DFT-PBEsol run on Cd3SSeTe (Imm2), (100) surface, 4.4 Å film finished: electron affinity χ = 3.8 eV
DFT-PBEsol run on SeSn3Te2 (P-3m1), (10-10) face, 15.1 Å film finished: electron affinity χ = 4.2 eV